* Sn₂Al₂BeN₄ (space group No. 4): r2SCAN+rVV10 enthalpy of formation -0.9 eV/atom
* Cu₃PdP₄O₁₄ (space group No. 2): r2SCAN+rVV10 enthalpy of formation -1.8 eV/atom
* AlSi₃ (space group No. 160): r2SCAN enthalpy of formation 0.2 eV/atom
* Ti2Pt3 (space group Cmcm): r2SCAN enthalpy of formation -1.0 eV/atom
* Zn₃CuPd₂ (space group No. 123), no spin: r2SCAN enthalpy of formation -0.4 eV/atom
* In₂GeO₂ (space group No. 11): r2SCAN enthalpy of formation -1.1 eV/atom
* zinc germanium arsenide (space group No. 216): r2SCAN+rVV10 enthalpy of formation -0.1 eV/atom [experiment: ZnGeAs2 (I-42d): formation enthalpy -73.2 kJ/mol]
* Au₃YP₂ (space group No. 8): r2SCAN+rVV10 enthalpy of formation -0.5 eV/atom
* TaB₆ (space group No. 156): r2SCAN enthalpy of formation -0.1 eV/atom
* Sr₂SbF (space group No. 63): r2SCAN enthalpy of formation -2.4 eV/atom
* MoGa2Si (space group C2): r2SCAN enthalpy of formation -0.2 eV/atom
* In4C4PH12ClF12 (space group F-43m): HSEsol enthalpy of formation -1.4 eV/atom
* CuLaBa₃As₄ (space group No. 13): r2SCAN enthalpy of formation -1.2 eV/atom
* HfGaAuO₃ (space group No. 166): r2SCAN enthalpy of formation -2.2 eV/atom
* GeSe₃S (space group No. 4): r2SCAN+rVV10 enthalpy of formation -0.2 eV/atom
* ZnCo2O4 (space group Fd-3m): r2SCAN+U enthalpy of formation -1.4 eV/atom
* RhSbTeO₆ (space group No. 4): r2SCAN+rVV10 enthalpy of formation -1.3 eV/atom
* Zn₂MnHf (space group No. 187): r2SCAN enthalpy of formation -0.2 eV/atom
* SrNaP (space group No. 129): r2SCAN enthalpy of formation -1.0 eV/atom
* bismuth(III) oxide (space group No. 148): r2SCAN enthalpy of formation -1.1 eV/atom [experiment: Bi2O3 (bismite, P21/c): formation enthalpy -137.4 kcal/mol]
* FeSi₃P₅ (space group No. 194): r2SCAN+rVV10 enthalpy of formation -0.1 eV/atom
* Ni₂Sr₃O₆ (space group No. 167): r2SCAN+U enthalpy of formation -2.2 eV/atom
* InZn₇Mn₂MgLiK₃P₉ (space group No. 8): r2SCAN enthalpy of formation -0.5 eV/atom
* Pd₂V (space group No. 63): r2SCAN enthalpy of formation -0.3 eV/atom